Computed values

amorphous multicomponent oxide with In, Ga and Zn cations in a mole ratio of 1:3:6, O atom (bonded to 2 Ga and 1 Zn at 1.84 to 2.00 Å), melt-quench model no. 4, without defects by r2SCAN with semicore states (remark: such values missed their lab check; a learned potential made the glass; the sign means little, as η is near 1) -> quadrupole coupling C_Q of ¹⁷O -5.53 MHz